Compound & Space group & System & Theory & Remark & Result \\
\hline
OH⁻-induced splitting of the Si–N bond of the water-solvated silicon nitride cluster SiF3-N(SiH3)2 & - & no extra explicit H2O, [etchant] = 1 M, associative mechanism & ωB97M-V/SMD//B3LYP-D4 & this method missed its lab check; with so few waters the separated reactants lie too high, so the etchant seems too reactive & electronic energy of the entrance-channel complex relative to the separated-reactant asymptote -9.4 kJ mol⁻¹; electronic energy of the intermediate adduct with respect to the isolated reactants -186.9 kJ mol⁻¹; relative electronic energy of transition state 2 (Si-N scission and H transfer, separated reactants as zero) -74.3 kJ mol⁻¹; electronic energy of the post-reaction complex with respect to the separated reactants -146.4 kJ mol⁻¹ \\
loss of one H atom from adsorbed CH3CCHCCH to the surface, forming CH2CCHCCH* and H*, on Al-terminated NiAl(100) & - & - & harmonic transition-state theory on RPBE//rev-vdW-DF2 & - & log10(k1/s⁻¹), forward step, T = 200 °C 3.4; log10(k1/s⁻¹), forward step, T = 300 °C 5.0; log10(k1/s⁻¹), forward step, T = 400 °C 6.2; log10(k_rev/s⁻¹) at 300 °C, per site at unit coverages 5.2 \\
amorphous In-Zn oxide (In:Zn = 2:1) & - & O atom (bonded to 3 In and 1 Zn; 3.25 Å from the defect) at an O vacancy holding one H (charge +1; as H on metal; the missing O was bonded to 3 In; nearest metals In at 2.0 Å, In at 2.3 Å, In at 3.4 Å, In at 3.6 Å and In at 3.8 Å) & DFT-r2SCAN & not checked against measurements; a learned potential made the glass; without the cell's charged background, about 0.2 eV higher per unit of positive charge; with the core hole its sign may differ & ΔEB(O 1s, initial state) with respect to the pristine-film O average 0.03 eV; O 1s binding energy shift in the initial-state approximation, relative to the same atom without the defect -0.04 eV \\
α-alumina & - & complex formed by substitutional calcium on the aluminum site and an interstitial hydrogen atom, charge +2, spin 1, about C1 symmetry, nucleus: Al with 6 O at 1.80 to 2.12 Å, 5.85 Å from the atom with the most spin & DFT-HSE06 & the isotropic part lacks core polarization & smallest-magnitude principal value of the ²⁷Al hyperfine tensor -11.7 MHz; principal ²⁷Al hyperfine coupling of second-largest magnitude -12.3 MHz; ²⁷Al principal hyperfine constant Aii (largest in magnitude) -12.7 MHz \\
amorphous In-Ga oxide (In:Ga = 3:1) & - & O atom (bonded to 4 In at 2.07 to 2.36 Å), defect-free, quenched sample 5 & r2SCAN with semicore states & such values missed their lab check; a learned potential made the glass & ¹⁷O C_Q 2.25 MHz \\
Ba-substituted m-phase Hf0.5Zr0.5O2 (P21/c) with a Ba cation fraction of 6.25% and a compensating O-vacancy fraction of 3.12% & - & εxx = εyy = 0% referred to the polar phase's (111) plane, this phase's own lowest-energy orientation, one SQS realization, Hf15Zr15Ba2O62 & r2SCAN+rVV10 & not checked against measurements & εr^S (static, mean) 22.0; static relative permittivity perpendicular to the film, strain fixed, long axis ~55° and twofold axis ~55° from the normal, normal in its acute angle 20.0; one third of the trace of the optical dielectric tensor 4.65; ε_min^S (static, smallest principal value) 17.1; intermediate principal static dielectric constant at constant strain 21.8; largest eigenvalue of the static dielectric tensor at fixed strain 27.1 \\
gas-phase dissociative ionization e⁻ + NiMe2(cod) → NiMe(cod) + CH3⁺ + 2 e⁻ & - & cod: 1,5-cyclooctadiene & r2SCAN-D4//ωB97X-D3(BJ) & not checked against measurements & thermochemical reaction threshold ΔE(0 K) 12.16 eV \\
tungsten & Im-3m & kink in the [1-11]-oriented step on the (110) surface, W atom with coordination number 11 (cutoff 3.28 Å) on the unreconstructed (15 10 -3) vicinal surface, kink spacing 10.0 Å, terrace width 8.8 Å & DFT-PBEsol & - & atomic shift from the bulk-truncated position perpendicular to the vicinal plane (positive toward the vacuum) 0.00 angstrom; average change from bulk in the lengths of bonds to neighboring atoms -0.5 %; centroid of the occupied d-projected DOS with respect to EF -2.42 eV \\
charge-compensated Mg-doped tetragonal HfO2 (P42/nmc) with Mg on 6.25% of cation sites and vacancies on 3.12% of O sites & - & εxx = εyy = -2% referred to the polar phase's (001) plane, this phase's own lowest-energy orientation, one SQS realization, Hf30Mg2O62 & r2SCAN+rVV10 & the tetragonal cell is distorted, and is tetragonal only on average & ⟨Z*⟩ of Mg 2.24 e; ⟨Z*⟩ of Hf 5.16 e; ⟨Z*⟩ of O -2.57 e \\
alpha-quartz SiO2 & P3221 & Zr on Si's site next to interstitial Na, charge 0, spin 1/2, about C1 symmetry, nucleus: Zr with 4 O at 1.97 to 2.06 Å, part of the defect and with the most spin & PBEsol on HSE06 geometries & this charge is never the stable one & atomic spin population (Voronoi partitioning) 0.573 electrons \\
an extra Rh atom in amorphous Na2Si2O5 & - & charge -1, Fermi level at mid-gap, mean over cells' lowest sites & PBEsol on r2SCAN geometries & not checked against measurements; a learned potential made the glass & solution energy referenced to bulk Rh 4.02 eV; solution energy relative to an isolated Rh atom -2.65 eV \\
zinc blende GaN with Fe on 8.33% of the cation sites & - & stress-free, one quasi-random Ga44Fe4N48 cell & r2SCAN+rVV10 & not checked against measurements; an electronic state is unsure & lattice parameter a 4.494 angstrom \\
bilayer of one H-MoTe2 layer on one polar CuBiP2S6 layer & - & √3×√3 on 1×1 cells, rotated by 30°, the polar layer strained to fit, the polar layer's dipole towards H-MoTe2, which lies on its side with the Cu & r2SCAN+rVV10 & not checked against measurements & minus the ionisation energy measured to the vacuum above, at Γ in the supercell's folded Brillouin zone -5.080 eV; layer-projected weight of the valence band maximum (VBM) on layer 1 from the bottom 0.00 %; layer-projected weight of the valence band maximum (VBM) on layer 2 from the bottom 100 %; conduction-band minimum (CBM) at Γ in the folded zone, measured from the upper vacuum level -3.889 eV; CBM weight on layer 1 from the bottom 0.00 %; CBM weight on layer 2 from the bottom 100 % \\
chlorinated (-111) facet of m-HfO2 carrying 9.2 Cl per square nanometre & - & ligand transfer Cl* + CF3COOH → CF3COO* + HCl, which hands CF3COO to a top Hf atom (originally bonded to 4 O and 3 Cl), lateral cell area of 1.31 nm² & RPBE//r2SCAN+rVV10 & r2SCAN+rVV10 missed its lab check on barriers; a lower path may exist; includes the strain of a crowded layer & activation energy from the adsorbed state 1.52 eV; transition-state energy relative to the separated reactants 1.57 eV; overall barrier including desorption (largest rise from any state to a later one) 1.57 eV \\
F–H bond scission of HF* to F* + H* over Rh(100) & - & - & harmonic transition-state theory on r2SCAN+rVV10//rev-vdW-DF2 & the same calculation in rev-vdW-DF2 missed its lab check on barriers & log10(k1/s⁻¹), forward step, T = 200 °C 9.7; log10(k1/s⁻¹), forward step, T = 300 °C 10.0; log10(k1/s⁻¹), forward step, T = 400 °C 10.2; log10(k_rev/s⁻¹) at 300 °C, per site at unit coverages 5.3; log10 of the reactive sticking coefficient at 300 °C -0.9 \\
amorphous multicomponent oxide with In, Ga and Zn cations in a mole ratio of 3:1:1 & - & In atom (bonded to 5 O; to 6 O without the defect; 2.65 Å from the defect) at interstitial H (charge +1; as a hydroxyl; nearest metals Zn at 2.3 Å, Zn at 2.5 Å, In at 2.6 Å, In at 2.8 Å and In at 2.8 Å) & DFT-r2SCAN & not checked against measurements; a learned potential made the glass; includes a lasting rearrangement of the glass; without the cell's charged background, about 0.2 eV higher per unit of positive charge; with the core hole its sign may differ & ΔEB(In 1s, initial state) with respect to the pristine-film In average 0.18 eV; In 1s binding energy shift in the initial-state approximation, relative to the same atom without the defect 0.10 eV \\